Calculated properties

1. CaSn5Sr2 [Cmcm]: r²SCAN quadrupole coupling size (Ca) 0.723 MHz, highest NQR line (Ca) 0.152 MHz
2. La4PPtSe2 [P2/m]: r2SCAN+rVV10 mean Bader charge (La) 1.62 e, mean Bader charge (Pt) -1.81 e, mean Bader charge (P) -1.83 e, mean Bader charge (Se) -1.41 e
3. CoCsI4Tl [P21/m]: r2SCAN+U+rVV10 band centre from the valence band top (filled shells, Co 3d) -3.54 eV, electrons per atom (filled shells, I 5p) 5.5, band centre from the valence band top (filled shells, I 5p) -1.21 eV
4. Al3B4O12Sn [R32]: r²SCAN elastic constant (C11) 436 GPa, elastic constant (C12) 181 GPa, elastic constant (C13) 94.9 GPa, elastic constant (C33) 265 GPa, elastic constant (C44) 77.6 GPa, elastic constant (C14) 16.9 GPa